Q: What does PBE give for Hg1 S2 Zn1 (P3m1, #156) (-2% uniaxial strain along [11-20])?
A: The strain energy is 1.801 meV per atom and the uniaxial stress σ (positive in tension) is -1.155 GPa.

Task: estimate the PBE result for double perovskite Ca2TiSiO6 (+2.4% uniaxial strain along [001], other dimensions held).
Answer: strain energy 5.450 meV per atom and uniaxial stress σ (positive in tension) 7.115 GPa